## thallium calcium chloride (TlCaCl$_{3}$) (space group Pnma)
r²SCAN+rVV10 results
hole self-trapping energy: 0.81 eV
depth of the self-trapped hole's level: 1.98 eV
hole hopping barrier: 0.20 eV

## potassium lead chloride (KPb$_{2}$Cl$_{5}$) (space group I4/mcm)
r²SCAN+rVV10 results
hole self-trapping energy: 0.42 eV
depth of the self-trapped hole's level: 1.25 eV

## CaAl$_{2}$ThO$_{6}$ (space group Pmn2$_{1}$)
DFT-r2SCAN results
hole self-trapping energy: 0.52 eV
depth of the self-trapped hole's level: 1.48 eV

## LiTl2AlF6 (space group Fm-3m)
r²SCAN+rVV10 results
hole self-trapping energy: 1.08 eV
depth of the self-trapped hole's level: 2.53 eV
hole hopping barrier: 0.44 eV

## double perovskite Cs$_{2}$NaScBr$_{6}$
DFT-r2SCAN results
hole self-trapping energy: 0.68 eV
depth of the self-trapped hole's level: 2.15 eV

## barium carbonate (BaCO$_{3}$) (space group R3m)
DFT-r2SCAN results
hole self-trapping energy: 0.73 eV
depth of the self-trapped hole's level: 1.84 eV

## alpha-anhydrous beryllium sulfate
r²SCAN+rVV10 results
hole self-trapping energy: 1.09 eV
depth of the self-trapped hole's level: 2.66 eV

## CsLi3F4 (space group P-62c)
DFT-r2SCAN results
hole self-trapping energy: 1.33 eV
depth of the self-trapped hole's level: 2.95 eV

## SrPbTi2O6 (space group R3)
DFT-r2SCAN results
hole self-trapping energy: 0.36 eV
depth of the self-trapped hole's level: 1.24 eV

## Li$_{2}$CdSiO$_{4}$ (space group Pmn2$_{1}$)
DFT-r2SCAN results
hole self-trapping energy: 0.59 eV
depth of the self-trapped hole's level: 2.20 eV

## Cs3BrCl2 (space group P4/mmm)
r²SCAN+rVV10 results
hole self-trapping energy: 0.84 eV
depth of the self-trapped hole's level: 2.33 eV

## cubic strontium titanium trioxide
DFT-r2SCAN results
hole self-trapping energy: 0.16 eV
depth of the self-trapped hole's level: 0.99 eV

## Na$_{2}$ScO$_{2}$F (space group P-3m1)
DFT-r2SCAN results
hole self-trapping energy: 0.49 eV
depth of the self-trapped hole's level: 1.51 eV

## K$_{5}$Tl(IO$_{3}$)$_{6}$ (space group P3)
DFT-r2SCAN results
hole self-trapping energy: 0.84 eV
depth of the self-trapped hole's level: 2.28 eV

## cristobalite-type boron orthophosphate
DFT-r2SCAN results
hole self-trapping energy: 1.02 eV
depth of the self-trapped hole's level: 2.60 eV

## scandium oxide fluoride (ScOF) (space group Pbca)
r²SCAN+rVV10 results
hole self-trapping energy: 0.69 eV
depth of the self-trapped hole's level: 2.07 eV
hole hopping barrier: 0.03 eV